Computed values

PET-OMAD-S (machine-learned potential) run on ZrCu2Ge (space group Fm-3m) finished: lowest optical phonon at the zone centre (negative if imaginary) = 132.0 cm⁻¹